Computed values

| formula | symmetry | case | method | result |
|---|---|---|---|---|
| K2MgH4 | I4/mmm | element: H | r²SCAN | average H binding energy 0.77 eV/atom; volume expansion on H insertion, relative to the empty host -32.2 %; energy above the convex hull of competing phases for the host emptied of all hydrogen 200 meV per atom; energy above hull (E$_{hull}$) of the H-free host framework 200 meV per atom |
| trigonal EuGaSnH | P3m1 | - | r²SCAN | average H binding energy 0.29 eV/atom; volume expansion on H insertion, relative to the empty host 3.7 %; energy above the convex hull of competing phases for the host emptied of all hydrogen 35 meV per atom; energy above hull (E$_{hull}$) of the H-free host framework 35 meV per atom; average binding energy per H atom 0.29 eV |
| tetragonal ScIrH | P4/mmm | element: H | r²SCAN | average H binding energy 0.10 eV/atom; volume expansion on H insertion, relative to the empty host 8.3 %; energy above the convex hull of competing phases for the host emptied of all hydrogen -122 meV per atom; unsigned volumetric swelling due to its hydrogen content 8.3 %; average binding energy per H atom 0.10 eV |
| orthorhombic HfNiH | Cmcm | element: H | r²SCAN | average H binding energy 0.30 eV/atom; volume expansion on H insertion, relative to the empty host 3.5 %; energy above the convex hull of competing phases for the host emptied of all hydrogen -76 meV per atom; unsigned volumetric swelling due to its hydrogen content 3.5 %; average binding energy per H atom 0.30 eV |
| tetragonal LaAlSiH | I4$_1$md | element: H | r²SCAN | average H binding energy 0.06 eV/atom; volume expansion on H insertion, relative to the empty host 1.1 %; energy above the convex hull of competing phases for the host emptied of all hydrogen -56 meV per atom; unsigned volumetric swelling due to its hydrogen content 1.1 %; average binding energy per H atom 0.06 eV |
| tetragonal Nb$_3$PdH$_3$ | P4/mmm | element: H | GGA-PBE | average H binding energy 0.30 eV/atom; volume expansion on H insertion, relative to the empty host 9.0 %; energy above the convex hull of competing phases for the host emptied of all hydrogen 10 meV per atom; unsigned volumetric swelling due to its hydrogen content 9.0 %; average binding energy per H atom 0.30 eV |
| rhombohedral Na$_2$AuH$_3$ | R$\bar{3}$m | element: H | GGA-PBE | average H binding energy 0.27 eV/atom; volume expansion on H insertion, relative to the empty host -5.9 %; energy above the convex hull of competing phases for the host emptied of all hydrogen 177 meV per atom; energy above hull (E$_{hull}$) of the H-free host framework 177 meV per atom |
| cubic Mn$_3$GeH | Pm$\bar{3}$m | element: H | r²SCAN | average H binding energy 0.19 eV/atom; volume expansion on H insertion, relative to the empty host 2.9 %; energy above the convex hull of competing phases for the host emptied of all hydrogen 16 meV per atom; unsigned volumetric swelling due to its hydrogen content 2.9 %; average binding energy per H atom 0.19 eV |
| Na2CdH4 | Ama2 | element: H | r²SCAN | average H binding energy 0.21 eV/atom; volume expansion on H insertion, relative to the empty host 15.7 %; energy above the convex hull of competing phases for the host emptied of all hydrogen 51 meV per atom; unsigned volumetric swelling due to its hydrogen content 15.7 %; average binding energy per H atom 0.21 eV |
| orthorhombic La$_4$Al$_5$Si$_3$H$_4$ | Pmm2 | element: H | GGA-PBE | average H binding energy 0.14 eV/atom; volume expansion on H insertion, relative to the empty host 0.3 %; energy above the convex hull of competing phases for the host emptied of all hydrogen 6 meV per atom; unsigned volumetric swelling due to its hydrogen content 0.3 %; average binding energy per H atom 0.14 eV |